We ran TM on Pd2ScMg2 (0001) [P-3m1, #164] (11.0 Å thin film) and found that its WF is 3.46 eV.

When ordered Ga0.8Al0.2P0.8Sb0.2 (010) [Cm, #8] (7.9 Å thin film) is calculated with HSE06, the valence band maximum below the vacuum level is 5.67 eV.

We ran HSE06 on As substituting for S (As_S) (next to 1 Mo and 2 W) in a sheet of ordered W0.5Mo0.5STe (site fraction 1/12) (remark: doubtful) and found that its valence band maximum below the vacuum level is 4.75 eV.

When a neutral Al vacancy (site 2 of 3) in WAl3 [Pmm2] (32-atom cell, W-rich) is calculated with HSE06 (remark: doubtful: it includes the strain energy of another functional's geometry), the formation enthalpy is 1.98 eV.